Calculated properties

According to PBEsol+D3(BJ), Zn2SnGeAs4 [I-4] (superlattice with 1/1 periodicity) (remark: doubtful: it includes the strain energy of another functional's geometry) has an E_f of -0.07 eV/atom.

According to PET-OMat-S (machine-learned potential), SrLaLiSTe2 [Cmcm] has an E_f of -1.63 eV/atom.

According to optB88-vdW, Hf3Te2Se [R32] (remark: doubtful: it includes the strain energy of another functional's geometry) has an E_f of -0.73 eV/atom.

According to r²SCAN, Ta5V5Ru2 [Pmma] (2 + 2 superlattice) has an E_f of -0.17 eV/atom.

According to rev-vdW-DF2, SnZnSSe [P3m1] has an E_f of -0.51 eV/atom.

At the GGA-PBEsol level, TaFe2Pt [P4/mmm] shows an E_f of -0.35 eV/atom.

According to AM05, MgCdSc4O2 [R-3m] (superlattice with 1/1 periodicity) (remark: doubtful: it includes the strain energy of another functional's geometry) has an E_f of -1.61 eV/atom.

According to r²SCAN, Mg2SiGeO6 [Amm2] (2 + 2 superlattice) has an E_f of -2.56 eV/atom.

At the AM05 level, CdGeP2 [R3m] (remark: doubtful: it includes the strain energy of another functional's geometry) shows an E_f of 0.07 eV/atom. In the lab, CdGeP2 (I-42d) shows a formation enthalpy of -97.2 kJ/mol.

According to GGA-PBEsol, TiCrAu10 [Pmma] (2 + 2 superlattice) has an E_f of -0.07 eV/atom.

According to PET-MAD-S 1.6 (machine-learned potential), Cu3Si [Pmmn] has an E_f of -0.08 eV/atom. Experiment gives Cu3Si (phase not stated) a formation enthalpy of -13.6 kJ/mol.

At the HSE level, Ca2LiCdGa6 [P-4m2] (1 + 1 superlattice) (remark: doubtful: it includes the strain energy of another functional's geometry) shows an E_f of -0.39 eV/atom.